Computed values

MgGeBi2 (space group #129) | r2SCAN+rVV10 | density: 8.06 g/cm³ | energy above competing phases: 160 meV/atom | cohesive energy: 2.71 eV/atom | states at Fermi level: 0.39 per eV per atom
FeCo2Si5 (space group #166), NM calculation | r2SCAN | density: 5.43 g/cm³ | cohesive energy: 4.99 eV/atom | states at Fermi level: 0.371 per eV per atom
TaFeRuSi (space group #216) | r2SCAN | density: 11.28 g/cm³ | energy above competing phases: 115 meV/atom | cohesive energy: 6.31 eV/atom | states at Fermi level: 0.33 per eV per atom
Cu4(SO4)Se (space group P-1) | r2SCAN+rVV10 | density: 5.57 g/cm³ | energy above competing phases: 46 meV/atom | cohesive energy: 4.13 eV/atom | states at Fermi level: 0.10 per eV per atom